## Si-alloyed polar Pca2₁ ZrO2 with Si on 6.25% of cation sites, (111) thin film, in-plane biaxial strain +1%, one Zr30Si2O64 quasirandom supercell, homogeneous ferroelectric switching along the Pbcm path in which O²⁻ penetrates the cation planes
r2SCAN+rVV10 results
remark: the polar phase is strongly distorted
volume per cation at the transition state: 33.76 Å^3
theoretical band-gap energy (at the transition state): 4.33 eV

## antipolar orthorhombic (Pbca) Hf0.5Zr0.5O2 with Ti on 6.25% of the cation sites, clamped to the polar phase's (111) plane at +3% biaxial strain, in its own lowest orientation, one quasi-random Hf15Zr15Ti2O64 cell
r2SCAN+rVV10 results
V/N_cation: 34.19 Å^3
σ_∥ (mean in-plane stress, tensile positive): 11.4 GPa

## Y,Ta-codoped polar orthorhombic Hf0.5Zr0.5O2 (Pca2₁) with 12.5% Y and 12.5% Ta on the cation sites, σ = 0, Hf12Zr12Y4Ta4O64 SQS (one configuration), homogeneous P reversal through P4_2/nmc
r2SCAN+rVV10 results
volume per cation at the transition state: 34.03 Å^3
theoretical band-gap energy (at the transition state): 4.28 eV

## P42/nmc Hf0.5Zr0.5O2 containing 6.25 cation% Al, 3.12 cation% Ce and compensating vacancies on 1.56% of O sites, cell and ions relaxed to zero stress, single Zr15Hf14Al2CeO63 SQS cell
r2SCAN+rVV10 results
remark: the tetragonal cell is distorted, and is tetragonal only on average
V/N_cation: 33.49 Å^3

## magnesium-doped wurtzite ZnO (16.7% of cation sites), (0001) film, +2% biaxial strain, one Zn40Mg8O48 SQS
r2SCAN+rVV10 results
V/N_cation: 23.81 Å^3
lattice parameter ratio c/a: 1.535
average internal structural parameter u: 0.3928
σ_∥ (mean in-plane stress, tensile positive): 4.0 GPa

## HfO2, tetragonal, S.G. P42/nmc, 18.8% of cation sites occupied by Sn, cell and ions relaxed to zero stress, single Hf26Sn6O64 SQS cell
r2SCAN+rVV10 results
remark: the tetragonal cell is distorted, and is tetragonal only on average
V/N_cation: 33.58 Å^3

## polar orthorhombic ZrO2 (space group 29) with cation-site Bi at 18.8% and compensating O vacancies on 4.69% of the O sublattice, cell and ions relaxed to zero stress, single Zr26Bi6O61 SQS cell
r2SCAN+rVV10 results
remark: a more distorted form of the stress-free polar phase is lower
V/N_cation: 35.53 Å^3
⟨δ_polar⟩ of the anions from fluorite sites: 0.247 Å

## polar orthorhombic Hf0.5Zr0.5O2 (space group Pca2_1) with 3.12% of the cations replaced by Al and 1.56% of the anions replaced by F, zero stress, one Zr16Hf15AlO63F SQS supercell, coherent switching, oxygen moving across the cation planes, Pbcm pathway
r2SCAN+rVV10 results
volume per cation at the transition state: 32.55 Å^3
theoretical band-gap energy (at the transition state): 4.66 eV

## indium-doped wurtzite Al0.67Sc0.33N (2.08% of cation sites), fully relaxed, one Al31Sc16InN48 SQS, uniform switching through the layered hexagonal (P6_3/mmc) structure
r2SCAN+rVV10 results
volume per cation at the transition state: 22.20 Å^3
saddle-point c/a ratio: 1.296
theoretical band-gap energy (at the transition state): 2.12 eV

## polar orthorhombic (Pca21) ZrO2 with Nb on 12.5% of the cation sites and N on 6.25% of the anion sites, stress-free, one quasi-random Zr28Nb4O60N4 cell, lowest unconstrained path found for polarization reversal in 32 formula units
r2SCAN+rVV10 results
volume per cation at the transition state: 33.78 Å^3
theoretical band-gap energy (at the transition state): 3.16 eV

## t-phase ZrO2 (P42/nmc) with 3.12% Zn (cation-site basis) and 1.56% compensating O vacancies (O-site basis), cell and ions relaxed to zero stress, single Zr31ZnO63 SQS cell
r2SCAN+rVV10 results
V/N_cation: 33.54 Å^3

## polar orthorhombic HfO2 (space group 29) with cation-site Lu at 12.5% and compensating O vacancies on 3.12% of the O sublattice, at zero stress, one Hf28Lu4O62 SQS realization, spatially uniform switching, roles of polar and spacer layers exchanged
r2SCAN+rVV10 results
volume per cation at the transition state: 33.58 Å^3
theoretical band-gap energy (at the transition state): 4.46 eV

## Ce-alloyed polar Pca2₁ HfO2 with Ce on 9.38% of cation sites, zero stress, one Hf29Ce3O64 SQS supercell, coherent switching, oxygen moving across the cation planes, Pbcm pathway
r2SCAN+rVV10 results
volume per cation at the transition state: 33.09 Å^3
theoretical band-gap energy (at the transition state): 2.26 eV

## Hf0.5Zr0.5O2:Y (6.25 cat%) in the monoclinic P21/c phase with compensating V_O on 1.56% of sites, ε_xx = ε_yy = 0% referred to the polar phase's (111) plane, this phase's own lowest-energy orientation, one SQS realization, Hf15Zr15Y2O63
r2SCAN+rVV10 results
remark: the monoclinic phase is strongly distorted
V/N_cation: 35.36 Å^3
σ_∥ (mean in-plane stress, tensile positive): 3.6 GPa

## aluminum-doped wurtzite Ga0.75Sc0.25N (25% of cation sites), cell and ions relaxed to zero stress, single Ga24Sc12Al12N48 SQS cell
r2SCAN+rVV10 results
V/N_cation: 23.48 Å^3
lattice parameter ratio c/a: 1.577
average internal structural parameter u: 0.3859

## magnesium-doped ZnO, rocksalt phase, doping level 41.7% of cation sites, cell and ions relaxed to zero stress, single Zn28Mg20O48 SQS cell
r2SCAN+rVV10 results
V/N_cation: 18.93 Å^3

## polar orthorhombic Hf0.5Zr0.5O2 (space group 29) with cation-site Ga at 6.25% and compensating O vacancies on 1.56% of the O sublattice, (111) thin film, in-plane biaxial strain -1%, one Hf15Zr15Ga2O63 quasirandom supercell, homogeneous ferroelectric switching with the path passing through the tetragonal polymorph
r2SCAN+rVV10 results
remark: the tetragonal structure is distorted
volume per cation at the transition state: 33.41 Å^3
theoretical band-gap energy (at the transition state): 4.02 eV

## scandium-doped wurtzite GaN (16.7% of cation sites), fully relaxed, one Ga40Sc8N48 SQS, uniform switching through the layered hexagonal (P6_3/mmc) structure
r2SCAN+rVV10 results
volume per cation at the transition state: 22.75 Å^3
saddle-point c/a ratio: 1.364
theoretical band-gap energy (at the transition state): 1.97 eV

## polar orthorhombic Hf0.5Zr0.5O2 (space group 29) with cation-site Sr at 3.12% and compensating O vacancies on 1.56% of the O sublattice, (001) film, -3% biaxial strain, one Zr16Hf15SrO63 SQS
r2SCAN+rVV10 results
V/N_cation: 32.44 Å^3
⟨δ_polar⟩ of the anions from fluorite sites: 0.304 Å
σ_∥ (mean in-plane stress, tensile positive): -14.7 GPa

## t-phase HfO2 (P42/nmc) with 12.5% Fe (cation-site basis) and 3.12% compensating O vacancies (O-site basis), cell and ions relaxed to zero stress, single Hf28Fe4O62 SQS cell
r2SCAN+rVV10 results
remark: the tetragonal cell is distorted, and is tetragonal only on average
V/N_cation: 32.64 Å^3
overall spin moment of the cell obtained from a parallel-spin initial guess: 20 μ_B

## polar orthorhombic (Pca21) ZrO2 with Sm on 6.25% of the cation sites and compensating vacancies on 1.56% of the O sites, stress-free, one quasi-random Zr30Sm2O63 cell, uniform polarization reversal with oxygen crossing the cation planes, through Pbcm
r2SCAN+rVV10 results
remark: 4f levels left out
volume per cation at the transition state: 33.64 Å^3
theoretical band-gap energy (at the transition state): 3.70 eV

## AlN (wurtzite), Ca content 16.7% and Si content 16.7% of cation sites, (0001) film, -1% biaxial strain, one Al32Ca8Si8N48 SQS
r2SCAN+rVV10 results
V/N_cation: 21.95 Å^3
lattice parameter ratio c/a: 1.623
average internal structural parameter u: 0.3804
σ_∥ (mean in-plane stress, tensile positive): -3.9 GPa

## polar orthorhombic Hf0.5Zr0.5O2 (space group 29) with cation-site Zn at 3.12% and compensating O vacancies on 1.56% of the O sublattice, (001) film, -2% biaxial strain, one Zr16Hf15ZnO63 SQS
r2SCAN+rVV10 results
V/N_cation: 32.62 Å^3
⟨δ_polar⟩ of the anions from fluorite sites: 0.289 Å
σ_∥ (mean in-plane stress, tensile positive): -9.6 GPa

## (Ga, Nb)-codoped t-ZrO2 (P42/nmc) with dopants on 12.5% and 12.5% of cation sites, respectively, cell and ions relaxed to zero stress, single Zr24Ga4Nb4O64 SQS cell
r2SCAN+rVV10 results
remark: the tetragonal cell is distorted, and is tetragonal only on average
V/N_cation: 33.35 Å^3